{"compound": "Ni₆FePt", "space_group": "Fm3̄m, cubic", "system": "-0.75% biaxial strain in the (001) plane", "method": "PBEsol", "mass density [g/cm3]": 11.27, "mean NN distance [Å]": 2.491, "minimum distance from Ni to its nearest neighbors [Å]": 2.491, "longest Ni bond length in the first coordination shell [Å]": 2.512, "lattice strain perpendicular to the (001) planes [%]": 0.869}
{"compound": "fluorite-type Ga₂Pt", "method": "PBE", "remark": "doubtful", "mass density [g/cm3]": 10.24}
{"compound": "AlScY₂N₄", "space_group": "R3m, rhombohedral", "system": "R3m order with 30% unlike pairs", "method": "PBEsol", "mass density [g/cm3]": 5.284, "mean NN distance [Å]": 2.263, "lattice parameter a [Å]": 3.251, "length of lattice vector c [Å]": 63.00}
{"compound": "SnPbAs₂", "space_group": "I4̄2d, tetragonal", "method": "PBEsol", "mass density [g/cm3]": 6.988, "mean NN distance [Å]": 2.702, "lattice parameter a [Å]": 7.241, "length of lattice vector c [Å]": 8.624, "average Pb-site bond length (4 nearest neighbors) [Å]": 2.949}
{"compound": "SmS", "space_group": "Fm3̄m, cubic", "system": "+1% uniaxial strain along [110]", "measured": "unstrained SmS (Fm-3m): density = 5.64 g/cm³ (pycnometry)", "method": "PBEsol", "mass density [g/cm3]": 6.553, "mean NN distance [Å]": 2.844, "minimum distance from Sm to its nearest neighbors [Å]": 2.844, "longest Sm bond length in the first coordination shell [Å]": 2.851, "average transverse strain [%]": -0.265}
{"compound": "Zr₃HfBa₄O₁₂", "space_group": "Im3̄m, cubic", "system": "+2% biaxial strain in the (001) plane", "method": "LDA", "mass density [g/cm3]": 6.717, "mean NN distance [Å]": 2.256, "minimum distance from O to its nearest neighbors [Å]": 2.046, "longest O bond length in the first coordination shell [Å]": 2.131, "lattice strain perpendicular to the (001) planes [%]": -0.938}
{"compound": "MgCdAsCl", "space_group": "P6̄m2, hexagonal", "method": "PBE+D3(BJ)", "mass density [g/cm3]": 4.099, "mean NN distance [Å]": 2.623, "lattice parameter a [Å]": 4.543, "length of lattice vector c [Å]": 5.600, "average distance from the Mg site to its first coordination shell [Å]": 2.623}
{"compound": "Pt₂TiZn", "space_group": "Fm3̄m, cubic", "method": "PBE", "mass density [g/cm3]": 13.64, "mean NN distance [Å]": 2.710, "lattice parameter a [Å]": 6.259, "average Zn-site bond length (8 nearest neighbors) [Å]": 2.710}
{"compound": "KBr", "space_group": "Pm-3m", "measured": "KBr (cubic, Fm-3m): density = 2.75 g/cm³ (specific gravity)", "method": "r2SCAN", "mass density [g/cm3]": 3.146, "mean NN distance [Å]": 3.442, "lattice parameter a [Å]": 3.975, "average K-site bond length (8 nearest neighbors) [Å]": 3.442}
{"compound": "VWO₄", "space_group": "Cmmm, orthorhombic", "method": "PBE", "mass density [g/cm3]": 7.614, "mean NN distance [Å]": 1.967, "lattice parameter a [Å]": 6.644, "b-axis lattice constant [Å]": 6.853, "length of lattice vector c [Å]": 2.862, "average W-site bond length (6 nearest neighbors) [Å]": 1.997}
{"compound": "Pb2Ge", "space_group": "Fm-3m", "method": "PBEsol", "mass density [g/cm3]": 9.120, "mean NN distance [Å]": 3.065, "lattice parameter a [Å]": 7.079, "average Pb-site bond length (4 nearest neighbors) [Å]": 3.065}
{"compound": "ZnPbSeTe", "space_group": "P3m1, trigonal", "method": "LDA", "mass density [g/cm3]": 6.608, "mean NN distance [Å]": 2.620, "lattice parameter a [Å]": 4.045, "length of lattice vector c [Å]": 8.500, "average Zn-site bond length (4 nearest neighbors) [Å]": 2.489}